Simulation summary

When SrRhZn3 (P4/nmm, No. 129) is calculated with DFT-r2SCAN, the resistivity × MFP, worst axis is 16.9 ×10⁻¹⁶ Ω m².
When Sr9Pb3N2 (P-3m1, No. 164) is calculated with DFT-r2SCAN, the resistivity × MFP, worst axis is 54.9 ×10⁻¹⁶ Ω m² and the spin polarization of the current is -13 %.